DFT results

Sn₅Si₇ (P3m1)
functional: PBE+D2
remark: doubtful: it includes the strain energy of another functional's geometry
E_f: 0.14 eV atom⁻¹

RuNi (P4/mmm)
functional: DFT-r2SCAN
E_f: 0.18 eV atom⁻¹

ordered InSe₀.₅S₀.₅ (P-6m2)
functional: DFT (LDA)
remark: doubtful: it includes the strain energy of another functional's geometry
E_f: -0.52 eV atom⁻¹

ThNiPb (P-62m)
functional: DFT-PBEsol
E_f: -0.37 eV atom⁻¹

CuScPCl (R3m)
functional: r2SCAN+D3(BJ)-ATM
remark: doubtful: it includes the strain energy of another functional's geometry
E_f: -0.88 eV atom⁻¹

Mg3SeTe2 (Imm2)
functional: DFT-r2SCAN
E_f: -1.18 eV atom⁻¹

TaNbC2 (P-6m2)
functional: DFT-PBE
E_f: -0.48 eV atom⁻¹

Al₆PAs₂Sb₃ (Pm)
functional: DFT-PBE
remark: doubtful: it includes the strain energy of another functional's geometry
E_f: -0.30 eV atom⁻¹